- orthorhombic ordered Zr0.5Ti0.5Si [Pmn21], Ge incorporated on the Si sublattice (next to 2 Si, 4 Ti and 3 Zr), 1 out of 16: r²SCAN+rVV10 (remark: doubtful: it includes the strain energy of another functional's geometry) substitutional energy 0.3 eV
- rhombohedral InBP2 [R3m], Si incorporated on the P sublattice (4-fold site), 1 out of 14: PBE substitutional energy 1.3 eV
- zincblende CuCl [F-43m], Br incorporated on the Cl sublattice, 1 out of 16: MACE-MPA-0 (machine-learned potential) substitutional energy 0.3 eV
- trigonal AlInYN3 [P3m1], Si incorporated on the N sublattice (next to 3 Al and 3 Y), 1 out of 12: r2SCAN (remark: doubtful: it includes the strain energy of another functional's geometry) substitutional energy 5.4 eV